Computed values

[DFT (PBE)] Pb2TiSnO6 (Pmm2): ΔH_f = -1.85 eV atom⁻¹
[r2SCAN meta-GGA] monoclinic Al2GaP3 (Cm) (remark: doubtful: it includes the strain energy of another functional's geometry): ΔH_f = -0.67 eV atom⁻¹
[MACE-MPA-0 (machine-learned potential)] ZrSi2N4 (Pm): ΔH_f = -1.00 eV atom⁻¹
[DFT (PBE)] trigonal HgPbS2 (P3m1): ΔH_f = -0.24 eV atom⁻¹
[DFT (PBEsol)] rhombohedral SbAlP2 (R3m): ΔH_f = -0.03 eV atom⁻¹
[DFT (PBEsol)] monoclinic Sn2Ge3Si3 (Pm) (remark: doubtful: it includes the strain energy of another functional's geometry): ΔH_f = 0.10 eV atom⁻¹
[vdW-DF-C09] Ga3Y2Sb5 (Imm2) (remark: doubtful: it includes the strain energy of another functional's geometry): ΔH_f = -0.22 eV atom⁻¹
[WC] monoclinic Al4P2AsSb (Cm) (remark: doubtful: it includes the strain energy of another functional's geometry): ΔH_f = -0.41 eV atom⁻¹
[DFT (PBEsol)] Sc2O3 (P42/mcm): ΔH_f = -3.24 eV atom⁻¹; vs experimental value: Sc2O3 (Ia-3): formation enthalpy -1906.7 kJ/mol (298 K)
[MS2] orthorhombic HgCaAsI (Pmm2) (remark: doubtful: it includes the strain energy of another functional's geometry): ΔH_f = -0.72 eV atom⁻¹
[DFT (PBEsol)] orthorhombic FeCo (Pmm2): ΔH_f = 0.01 eV atom⁻¹
[SevenNet-l3i5 (machine-learned potential)] tetragonal IrLaGe (I41md): ΔH_f = -0.87 eV atom⁻¹
[DFT (PBEsol)] monoclinic W5TaN6 (C2/m) (remark: doubtful: it includes the strain energy of another functional's geometry): ΔH_f = -0.55 eV atom⁻¹
[AM05] rhombohedral Li2PBiO6 (R3): ΔH_f = -1.58 eV atom⁻¹
[PET-OMat-S (machine-learned potential)] PtPdMn4 (R-3m) (remark: not the ground state): ΔH_f = 0.22 eV atom⁻¹
[DFT-LDA] monoclinic NiPdPt2Fe2 (Cm): ΔH_f = -0.11 eV atom⁻¹
[r2SCAN meta-GGA] tetragonal BiAuO2 (P4mm): ΔH_f = -0.35 eV atom⁻¹
[DFT (PBEsol)] orthorhombic Hf3SiO8 (Cmmm), chemically ordered, Pmmn: ΔH_f = -3.33 eV atom⁻¹
[PET-OMat-S (machine-learned potential)] hexagonal ReWTe4 (P-6m2) (remark: doubtful: it includes the strain energy of another functional's geometry): ΔH_f = 0.06 eV atom⁻¹
[DFT-LDA] 4H-silicon carbide: ΔH_f = -0.28 eV atom⁻¹; vs experimental value: formation enthalpy -66.6 kJ/mol (4H)
[BLYP] cubic lutetium hexaboride (Pm-3m): ΔH_f = -0.31 eV atom⁻¹
[DFT (PBEsol)] orthorhombic ZrTiSi2 (Pmc21) (remark: doubtful: it includes the strain energy of another functional's geometry): ΔH_f = -0.91 eV atom⁻¹
[PET-OMAD-S (machine-learned potential)] hexagonal Ga2SbCl (P-6m2) (remark: doubtful: it includes the strain energy of another functional's geometry): ΔH_f = -0.16 eV atom⁻¹
[r2SCAN meta-GGA] karelianite (vanadium sesquioxide), ferromagnetic (remark: doubtful: it includes the strain energy of another functional's geometry): ΔH_f = -2.63 eV atom⁻¹; vs experimental value: V2O3 (hexagonal, R-3c): formation enthalpy -1218.8 kJ/mol (298 K)